Simulation summary

Within PBEsol, the (001) surface of PbFCl-type NdSF (film thickness 6.8 Å) is found to have a largest local spin magnetic moment μ<sub>spin</sub> of 3.000 Bohr magnetons.
Within vdW-DF-C09, the (001) surface of CuZn2P2O8 in P-1 (12.3 Å film) is found to have an E<sub>vac</sub> − E<sub>CBM</sub> of 6.52 eV.
Within PBEsol+SOC, delafossite SmCuO<sub>2</sub> is found to have a mean density of states in a window of roughly ±0.2 eV centred on E<sub>F</sub> of 1.376 states/eV per atom, a largest local spin magnetic moment μ<sub>spin</sub> of 5.009 Bohr magnetons and a magnitude of the largest atomic orbital magnetic moment of 1.800 Bohr magnetons.
Within rev-vdW-DF2, the Ge<sub>Bi</sub> defect (next to 6 Hf) in ordered Hf<sub>1.5</sub>Ti<sub>0.5</sub>BiP in P3m1 (substituted fraction x = 1/8) is found to have a mean density of states in a window of roughly ±0.4 eV centred on E<sub>F</sub> of 0.439 states/eV per atom.